First-principles data

According to DFT (r2SCAN), a (010) slab of AgCu6 in Immm (5.2 Å film) has a work function of 4.41 eV.
According to DFT (r2SCAN), a (001) slab of Mo2TaTi in Cmcm (4.5 Å film) has a work function of 4.60 eV.
At the HSE06+D3(BJ) level, a 2D slab of PSb in R3m (5 layers) (remark: doubtful) shows a work function of 3.93 eV.
At the r2SCAN+SOC level, a (110) slab of GeSi5W3 in I4mm (4.6 Å film) shows a work function of 4.44 eV.
At the hybrid DFT (HSE06) level, a thin (100)-oriented layer of AuGaNi2 (about 9 Å thick (on the ordered crystal's own axes)) shows a work function of 4.24 eV.
At the DFT (LDA) level, a sheet of BaPbI in R-3m (2 layers) (remark: doubtful) shows a work function of 4.88 eV.
At the DFT-PBEsol level, a (010) slab of CN2VZr2 in Imm2 (4.5 Å film) shows a work function of 2.72 eV.
According to DFT-PBEsol, a (110) slab of AuIn2Pd in Fm-3m (11.7 Å film) has a work function of 4.50 eV.
According to BEEF-vdW, a (100) slab of Cu8In in I4/mmm (11.6 Å film) has a work function of 4.58 eV.
According to rVV10, a sheet of Zr2SSe2Te in Cm (1 layer) (remark: doubtful) has a work function of 5.19 eV.
At the DFT (r2SCAN) level, a (0001) film of Cr3N2 (about 7 Å thick, with C for the outermost N) shows a work function of 6.04 eV.
According to DFT (r2SCAN), a (10-10) slab of AsHfRh in P-62m (22.9 Å film) has a work function of 3.74 eV.